{"formula": "tetragonal Ga₂TeS", "sg": "No. 123", "xc": "GGA-PBEsol", "wavenumber of the lowest-lying optical phonon at the Brillouin zone centre (negative if imaginary) [cm⁻¹]": -128.4}